Computed values

When a free pair of neutral scandium and copper atoms (classical trajectories on the repulsive branch of the lowest potential curve found, at the stated c.m. energy) is calculated with scalar-relativistic CCSD(T) (remark: not checked against measurements; less sure, as one determinant describes the pair poorly), the momentum-transfer cross section at 100 eV is 3.20 Å², the momentum-transfer cross section at 300 eV is 1.91 Å², the momentum-transfer cross section at 1000 eV is 1.02 Å² and the momentum-transfer cross section at 3000 eV is 0.520 Å².